{"compound": "monoclinic La₄NbAs₂Te", "space_group": "P2/m", "system": "cell parameters taken from La₄SbAs₂Te", "method": "HSE06", "computed E_gap [eV]": 0.00}
{"compound": "monoclinic AuAl", "space_group": "P2₁/m", "system": "uniaxial strain ε = +1.5% along [001]", "expt.": "unstrained AuAl (monoclinic B31, P21/m): band gap 0 eV (metallic, no gap)", "method": "HSE06", "computed E_gap [eV]": 0.00}
{"compound": "orthorhombic SeO₂Cl₂", "space_group": "Fdd2", "method": "HSE06+D3", "remark": "doubtful: it relaxed to a cell whose proportions differ from the given one's by over 8%", "computed E_gap [eV]": 4.30}
{"compound": "orthorhombic Pb₂GeZnTe₄", "space_group": "Cmmm", "method": "r²SCAN", "computed E_gap [eV]": 0.00}